First-principles data

PBEsol+DMFT gives Li₄Co₃IrTe₈ in R3̄m a maximum dynamically screened moment of a d shell in the paramagnetic state of 0.135 Bohr magnetons, a largest instantaneous d-shell magnetic moment of 1.319 Bohr magnetons and a mass enhancement factor of 1.137.